When 4H-SiC (P6_3mc, no. 186) (started as P63mc) is calculated with GFN1-xTB (tight binding), the total-energy difference E − E_P3m1 is 3.27 meV per atom.